Compound; Symmetry; System; Method; Surface energy [J/m²]
RhCoCu2Al6; P3m1; (11-20) surface, 4.1 Å film; r²SCAN; 1.61